Computed values

aqueous SiH(SiH3)2-OH, before any attack on the bond shown by the dash | B3LYP-D4/C-PCM | Si-O distance (bond to the leaving group) 1.676 Å
the first transition state in the aqueous cleavage of the Si-O bond of Si(OH)3-OSi(OSiH3)3 (a cluster model of SiO2) by F⁻, 3 further explicit waters, etchant at 1 mol/L, associative path; at this point: Si-F forms | B3LYP-D4/C-PCM | Si-O distance (bond to the leaving group) 1.654 Å | magnitude of the imaginary frequency 158 cm-1 | Si-F distance (forming bond) 2.155 Å | angle between the forming bond and the bond to the leaving group 82 degrees
intermediate in the aqueous cleavage of the Si-O bond of SiH(OSiH3)2-OSiH3 (a cluster model of hydrogen silsesquioxane) by H3PO4, 3 further explicit waters, etchant at 1 mol/L, associative path; at this point: adduct | B3LYP-D4/C-PCM | Si-O distance (bond to the leaving group) 1.680 Å
intermediate in the aqueous cleavage of the Si-O bond of Si(OSiH3)(OH)2-OSiH3 (a cluster model of SiO2) by HO2⁻ (keeping its O-O bond), 3 further explicit waters, etchant at 1 mol/L, associative path; at this point: adduct | B3LYP-D4/C-PCM | Si-O distance (bond to the leaving group) 1.740 Å